1. Ga₅N₂PAs₂ in R3m, no. 160, Si on the As site (site 2 of 2), 1 out of 8: r²SCAN (remark: doubtful) ΔE_sub 1.13 eV
2. CaCo4P2 in P42/mnm, Zr substituting for Ca, 1 in 4: PBEsol ΔE_sub -1.11 eV
3. Au5Sn in R32, Fe substituting for Au (next to 9 Au and 3 Sn), 1 in 20: r²SCAN ΔE_sub 0.65 eV
4. Ga₂S₂Te in I4₁md, no. 109, Ta on the Ga site, 1 out of 16: HSE06 ΔE_sub 1.77 eV
5. Sn₃Ge₂ in Cm, no. 8, In on the Ge site (next to 3 Ge and 1 Sn), 1 out of 12: MACE-MPA-0 (machine-learned potential) ΔE_sub -0.05 eV
6. Nb2Pt3S8Se2 in P-3m1, As substituting for Se, 1 in 6: r2SCAN+SOC (remark: doubtful: it includes the strain energy of another functional's geometry) ΔE_sub 0.70 eV
7. Pb₅SSe₄ in I4/m, no. 87, Sb on the Pb site (next to 2 S and 4 Se), 1 out of 15: HSE06 (remark: doubtful: it includes the strain energy of another functional's geometry) ΔE_sub 1.68 eV
8. Sn₃Ge₄Si₅ in Pm, no. 6, C on the Ge site (next to 2 Ge and 2 Si), 1 out of 8: LDA (remark: doubtful: it includes the strain energy of another functional's geometry) ΔE_sub 2.94 eV
9. rutile GeO2 in P42/mnm, Ta substituting for Ge, 1 in 16: SevenNet-0 (machine-learned potential) ΔE_sub -3.25 eV
10. SrRu2O6 in P-31m, Se substituting for O, 1 in 18: SevenNet-l3i5+D3(BJ) (machine-learned potential) (remark: doubtful: the cells may differ in a second way, such as a distortion that only some of them made, so their differences needn't come from the stated change) ΔE_sub 2.11 eV
11. Mg₇In in Fm-3m, no. 225, Ga on the In site, 1 out of 8: r2SCAN+SOC (remark: doubtful: it includes the strain energy of another functional's geometry) ΔE_sub 0.20 eV
12. HfNb₂Mo in F-43m, no. 216, Sc on the Hf site, 1 out of 8: r²SCAN ΔE_sub 0.53 eV
13. BaPd₂Al₃ in Cmcm, no. 63, Ag on the Pd site, 1 out of 8: mBEEF (remark: doubtful: it includes the strain energy of another functional's geometry) ΔE_sub 1.55 eV
14. Hf₄ZnN₃ in P6₃/mmc, no. 194, Mg on the Zn site, 1 out of 6: PBEsol ΔE_sub 0.60 eV
15. Sc₂Pt₄AlSi₃ in P-4m2, no. 115, In on the Si site (8-fold site), 1 out of 12: MS1 (remark: doubtful: it includes the strain energy of another functional's geometry) ΔE_sub 0.80 eV
16. TiMoMn4 in F-43m, Cu substituting for Mn, 1 in 16: PET-OMat-S (machine-learned potential) ΔE_sub 0.58 eV
17. Rh3Ga2Al2 in R-3m, Pb substituting for Al, 1 in 8: PET-MAD-S 1.6 (machine-learned potential) ΔE_sub 2.53 eV
18. In₂TeSe in R-3m, no. 166, S on the Se site, 1 out of 7: PET-OMat-S (machine-learned potential) ΔE_sub 0.15 eV
19. Ru2B3 in P63/mmc, Se substituting for B (6-fold site), 1 in 24: vdW-DF2 (remark: doubtful: it includes the strain energy of another functional's geometry) ΔE_sub 4.64 eV
20. Cu2Te2O5Cl2 in P-4, Br substituting for Cl, 1 in 8: SevenNet-l3i5 (machine-learned potential) (remark: not the ground state) ΔE_sub 0.27 eV
21. Li2PtO3 in C2/m, Mg substituting for Li (site 1 of 3), 1 in 12: r2SCAN+SOC (remark: doubtful: it includes the strain energy of another functional's geometry) ΔE_sub 0.01 eV
22. La3Au2Ag3 in P31m, Pd substituting for Au, 1 in 6: r2SCAN+SOC (remark: doubtful: it includes the strain energy of another functional's geometry) ΔE_sub 0.06 eV
23. In4Ga3N7 in Cm, C substituting for N (site 6 of 7), 1 in 21: PBEsol ΔE_sub 3.11 eV
24. AgPd2AuO4 in P2/m, S substituting for O (3-fold site), 1 in 12: SevenNet-0 (machine-learned potential) ΔE_sub 0.73 eV
25. WMoSe₂Te₂ in P-3m1, no. 164, Sb on the W site, 1 out of 6: r2SCAN+rVV10 ΔE_sub 3.25 eV
26. W₄Se₃Te₅ in P3m1, no. 156, As on the Te site (site 3 of 5), 1 out of 15: HSE06 (remark: doubtful: it includes the strain energy of another functional's geometry) ΔE_sub 0.67 eV
27. Ti2MnFePt2Ga2 in P-4m2, Ag substituting for Pt (site 2 of 2), 1 in 8: r²SCAN (remark: doubtful) ΔE_sub 2.36 eV
28. BiTaO4 in P-1, Li substituting for Bi (site 2 of 2), 1 in 4: revTPSS (remark: doubtful: it includes the strain energy of another functional's geometry) ΔE_sub 1.90 eV
29. ScCu₄Al in F-43m, no. 216, Sn on the Al site, 1 out of 4: PBEsol ΔE_sub 0.11 eV
30. Pt2Si3 in P63/mmc, Ge substituting for Pt, 1 in 12: PET-MAD-S 1.6 (machine-learned potential) ΔE_sub 2.65 eV
31. HfMoN₂ in P312, no. 149, Bi on the Mo site (site 3 of 3), 1 out of 9: r2SCAN+SOC (remark: doubtful: it includes the strain energy of another functional's geometry) ΔE_sub 5.52 eV
32. skippenite (Bi₂Se₂Te) in R-3m, no. 166, Cl on the Te site, 1 out of 7: r2SCAN+D3(BJ)+SOC (remark: doubtful: it includes the strain energy of another functional's geometry) ΔE_sub -1.30 eV